Simulation summary

r2SCAN run on Si substituting for Al at the Σ5 (310)[001] symmetric tilt grain boundary in CsCl-type RhAl, substituting for Al 1.9 Å from the boundary plane, one solute atom per 0.84 nm² (remark: not checked against measurements) finished: bulk-to-segregation-site energy difference for the solute, substitutional in bulk RhAl as reference (negative = exothermic segregation) = -0.41 eV